{"formula": "TlZnScSe3", "sg": "R3m", "xc": "r2SCAN meta-GGA", "enthalpy of formation [eV/atom]": -1.2}
{"formula": "ScHfMo3C5", "sg": "P63mc", "case": "(10-13) surface", "xc": "r2SCAN meta-GGA", "γ_surf [J m⁻²]": 2.6}
{"formula": "Nd₂Zr₂O₇ (neodymium zirconate)", "sg": "No. 227", "case": "(211) surface plane", "xc": "r2SCAN meta-GGA", "γ_surf [J m⁻²]": 1.8}
{"formula": "LiMn₃₁Si₈B₁₂", "sg": "No. 6", "xc": "r2SCAN meta-GGA", "remark": "the magnetic order is undecided", "max. atomic moment [Bohr magnetons]": 3.08, "magnetization [T]": 1.75, "magnitude of the spin polarisation of the Fermi-level density of states [%]": 10, "FM stabilisation energy against the most favourable competing order [meV per magnetic atom]": 3}